Simulation summary

We ran rev-vdW-DF2 on a sheet of GeBiSbSe4 (R3m) (1 layer) and found that its cleavage energy Ecl is 0.4 J m-2.